We ran r2SCAN on orthorhombic CuGaSTe (space group I2$_{1}$2$_{1}$2$_{1}$) and found that its volume is 22.7 Å³ per atom. We ran PBEsol on trigonal LaIrPoO$_{6}$ (space group P312) and found that its bulk modulus is 130 GPa. We ran HSE06 on tetragonal NaLi$_{2}$GaI$_{4}$ (space group I4/mmm) (remark: doubtful: it includes the strain energy of another functional's geometry) and found that its energy of mixing from Na3GaI4 and Li3GaI4 in the I4/mmm structure is 16.74 meV/atom. When monoclinic Sr$_{2}$SnO$_{2}$SeS (space group Cm) (+1% biaxial strain in the (100) plane, other dimensions held) is calculated with r2SCAN+SOC, the calculated smallest direct gap is 2.518 eV.